First-principles data

crystal, space group, method, "E_g (r2SCAN, no SOC) [eV]"
In5LiCl6, "C2/m, no. 12", r2SCAN meta-GGA, 0.82
CuCa2O2Cl, "R-3m, no. 166", r2SCAN meta-GGA, 3.17
ZnRb2PH, "P21/m, no. 11", r2SCAN meta-GGA, 2.15
thallium uranate, "I4/mmm, no. 139", r2SCAN meta-GGA, 1.67
lanthanum tetraphosphate, "C2/c, no. 15", r2SCAN meta-GGA, 5.47
NiMgF6, "R-3, no. 148", r2SCAN meta-GGA, 2.13
CaTlPO4, "P21/m, no. 11", r2SCAN meta-GGA, 4.66
Zr2CaBaO6, "P4/mmm, no. 123", r2SCAN meta-GGA, 3.81
CH3O3PSn, P21/c, r2SCAN meta-GGA, 4.19
Cs4V2O19S4, "P-1, no. 2", r2SCAN meta-GGA, 2.16
ordered Hg0.5Zn0.5Se, "Pnma, no. 62", r2SCAN meta-GGA, 0.74
Ra4SeS3, Cmmm, r2SCAN meta-GGA, 2.68